Calculations on the L10 VRh(110) surface (21.0 Å film) with r2SCAN+rVV10 yield a mean density of states in a window of roughly ±0.2 eV centred on E$_{F}$ of 1.039 states/eV per atom. Calculations on the lithium cadmium borate(001) surface in P-1, no. 2 (16.5 Å film) with HSE yield a calculated direct band gap of 4.507 eV. With HSE, we obtain for the CaYCuTe$_{3}$(010) surface in P2$_{1}$/m, no. 11 (6.3 Å film) a CBM depth below vacuum of 3.62 eV. With HSE, we obtain for the (100) surface of Pt2CuAl in I4/mmm (4.0 Å film) (remark: doubtful: it includes the strain energy of another functional's geometry) a specific surface energy of 1.88 J/m^2. Calculations on the Ge$_\text{Rh}$ (q = 0) defect in SrRhGe$_{3}$ in I4mm, no. 107 (25-atom cell, from the pure elements) with optB86b-vdW (remark: doubtful: it includes the strain energy of another functional's geometry) yield a formation enthalpy of 1.74 eV. With r2SCAN+D3(BJ)-ATM+SOC, we obtain for the potassium dichloroiodate(001) surface in C2/c, no. 15 (17.3 Å film) an E$_{vac}$ − E$_{VBM}$ of 6.52 eV. Calculations on the Ga$_\text{Zn}$ defect (site 3 of 3) in Ca$_{2}$PdZn$_{4}$Si$_{3}$ in P-4m2, no. 115 (1 in 12) with GGA-PBEsol (remark: doubtful: it relaxed to a cell whose proportions differ from the given one's by over 8%) yield a substitution energy E$_{sub}$ of -0.32 eV. With r2SCAN+SOC, we obtain for the (10-10) surface of Au5Ag in P-62m (17.2 Å film) a mean density of states in a window of roughly ±0.2 eV centred on E$_{F}$ of 0.295 states/eV per atom. With r2SCAN+rVV10, we obtain for the MgV$_{2}$Rh$_{3}$(110) surface in P4/mmm, no. 123 (8.0 Å film) (remark: doubtful) a mean density of states in a window of roughly ±0.2 eV centred on E$_{F}$ of 0.881 states/eV per atom. With DD-RSH-CAM, we obtain for TiPtS$_{2}$Se$_{2}$ in Pm, no. 6 a calculated largest E$_{g}$ near the Fermi energy of 0.955 eV and a calculated E$_{LUMO}$ − E$_{HOMO}$ of 0.955 eV. Calculations on a (001) film of Sc$_{3}$Ir$_{2}$Ga$_{4}$ (about 14 Å thick (on the ordered crystal's own axes), with Al for the outermost Ga) with rev-vdW-DF2 yield a mean density of states in a window of roughly ±0.2 eV centred on E$_{F}$ of 0.569 states/eV per atom. Calculations on the Fe$_\text{Te}$ defect (site 1 of 5) in Ga$_{7}$Te$_{10}$ in R32, no. 155 (1 in 20) with HSE (remark: doubtful: it includes the strain energy of another functional's geometry) yield a substitution energy E$_{sub}$ of 3.69 eV. Calculations on the Pb$_\text{Ag}$ defect in Ba$_{2}$SrAg$_{6}$ in P6/mmm, no. 191 (16.7% Pb) with r²SCAN yield an a of 8.489 Å, a lattice parameter c of 4.293 Å, an average distance from the dopant site to its 3 nearest neighbors of 2.894 Å and a relative change in volume per atom of 4.263 %. Calculations on the Cd$_\text{Ag}$ defect in AgSe$_{2}$O$_{5}$ in P-1, no. 2 (1 in 4) with rVV10 yield a substitution energy E$_{sub}$ of -1.93 eV. With r2SCAN+rVV10, we obtain for the S$_\text{O}$ defect (site 1 of 4) in strontium orthogermanate in P2$_{1}$/c, no. 14 (1 in 16) a calculated largest E$_{g}$ near the Fermi energy of 4.041 eV and a calculated E$_{LUMO}$ − E$_{HOMO}$ of 4.041 eV. With GGA-PBEsol, we obtain for CuAg$_{3}$Zn$_{2}$Zr$_{2}$Se$_{8}$ in C2, no. 5 a theoretical density of 5.709 g/cm^3, an average nearest-neighbor distance of 2.457 Å, an a of 8.298 Å, a b-axis length of 11.34 Å, a lattice parameter c of 8.242 Å and a β (conventional cell) of 92.37 degrees. In the lab, CaTiO3 (perovskite, Pnma) shows a band gap of 3.49 eV (commercial sample). Calculations on calcium titanate in R-3, no. 148 with HSE yield a calculated band gap of 5.48 eV. With HISS+SOC, we obtain for the (100) surface of CdHg2S3 in Cmc21 (18.6 Å film) a CBM depth below vacuum of 4.01 eV. Calculations on the O$_\text{i}$ (q = 0) defect in WMo$_{3}$Se$_{6}$Te$_{2}$ in Imm2, no. 44 (24-atom cell, from the pure elements) with r2SCAN+rVV10 yield a formation enthalpy of 1.08 eV. With HSE, we obtain for the Zr$_\text{V}$ defect in NbVO$_{5}$ in Pnma, no. 62 (1 in 4) (remark: doubtful) a total spin moment per cell of 0.500 μB and a highest spin magnetic moment among all atomic sites of 0.245 μB. With GGA-PBEsol, we obtain for the (010) surface of LiFePb2O6 in C2/c (7.9 Å film) (remark: not the ground state) a vacuum work function of 5.02 eV. Experimentally, CaB2SnO6 (R-3) has a = 4.86, c = 15.95 Å. Calculations on nordenskiöldine (CaB$_{2}$SnO$_{6}$) with r²SCAN yield an a of 4.868 Å and a lattice parameter c of 16.11 Å. With HSE, we obtain for the Nb$_{4}$N$_{5}$(100) surface in I4/m, no. 87 (6.8 Å film) a calculated band gap of 0.00 eV. With GGA-PBEsol, we obtain for Fe$_{7}$Ni$_{2}$ in P-3m1, no. 164 a mean density of states in a window of roughly ±0.2 eV centred on E$_{F}$ of 1.170 states/eV per atom, a spin polarisation of the electronic states near the Fermi level of -62.32 %, a Voigt–Reuss–Hill shear modulus of 80.52 GPa, a Hill-averaged Young's modulus of 213.0 GPa, an elastic stiffness c11 of 345.4 GPa and an elastic stiffness c12 of 145.5 GPa.